- single interstitial Mo atom in a-SiO₂, q = +3, ensemble mean over amorphous models, lowest-energy site in each: r²SCAN (remark: this method missed its lab check; a learned potential made the glass) distance from Mo to its nearest atom 2.04 Å
- an extra Mo atom in amorphous Ta2O5, charge +2, mean over cells' lowest sites: r²SCAN (remark: this method missed its lab check; a learned potential made the glass) distance from Mo to its nearest atom 2.08 Å
- an extra Mo atom in amorphous SiBCN with 8% H, charge +1, mean over cells' lowest sites: r²SCAN (remark: this method missed its lab check; the glass is a bond-switching model; the guest binds to a flaw of the glass in some cells) distance from Mo to its nearest atom 2.01 Å
- Ir in #225, substitutional Mo on the Ir site at the 1/2⟨110⟩ edge dislocation, dislocation with b = 1/2⟨110⟩ lying along ⟨112⟩ in the (111) slip plane, defect–image distance 9.4 Å along the line: GGA-PBEsol distance from Mo to its nearest atom (in the bulk) 2.69 Å, Löwdin charge of Mo (in the bulk) 0.14 e
- single Mo impurity atom in a borosilicate glass of composition four B to 15 Si, q = +2, ensemble mean over amorphous models, lowest-energy site in each: r²SCAN (remark: this method missed its lab check; the glass is a bond-switching model) distance from Mo to its nearest atom 2.17 Å
- extra molybdenum atom in porous organosilicate glass (SiCOH) with a 2:3 methyl-to-Si ratio, q = +1, ensemble mean over amorphous models, lowest-energy site in each: r²SCAN (remark: this method missed its lab check; the glass is a bond-switching model) distance from Mo to its nearest atom 1.69 Å
- an extra Mo atom in amorphous GeO2, charge 0, mean over cells' lowest sites: r²SCAN (remark: this method missed its lab check; a learned potential made the glass) distance from Mo to its nearest atom 1.90 Å
- Ni in #225, substitutional Mo on the Ni site at the 1/2⟨110⟩ edge dislocation, dislocation with b = 1/2⟨110⟩ lying along ⟨112⟩ in the (111) slip plane, defect–image distance 8.7 Å along the line: RPBE distance from Mo to its nearest atom (in the bulk) 2.53 Å, Löwdin charge of Mo (in the bulk) -0.12 e, Hirshfeld moment of Mo (in the bulk) 0.15 μB
- interstitial Mo atom in amorphous SiOC with 9% C and no H, q = +3, ensemble mean over amorphous models, lowest-energy site in each: r²SCAN (remark: this method missed its lab check; the glass is a bond-switching model) distance from Mo to its nearest atom 2.07 Å
- Si in #227, interstitial molybdenum atom at the Frank partial dislocation bounding an extrinsic stacking fault, Burgers vector 1/3⟨111⟩, line along ⟨110⟩, fault plane (111), core structure: 5/7 ring, with every atom fourfold, one defect per 15.4 Å of line: r²SCAN distance from Mo to its nearest atom (in the bulk, charge 0) 2.44 Å, Löwdin charge of Mo (in the bulk, charge 0) 0.10 e, relaxation volume (in the bulk, charge 0) 3.0 Å³
- an extra Mo atom in amorphous SiO2 with one OH group to six Si, charge +1, mean over cells' lowest sites: r²SCAN (remark: this method missed its lab check; the glass is a bond-switching model) distance from Mo to its nearest atom 1.76 Å
- extra Mo atom in organosilicate glass (SiCOH) with one methyl group to three Si, q = +2, ensemble mean over amorphous models, lowest-energy site in each: r²SCAN (remark: this method missed its lab check; the glass is a bond-switching model) distance from Mo to its nearest atom 2.16 Å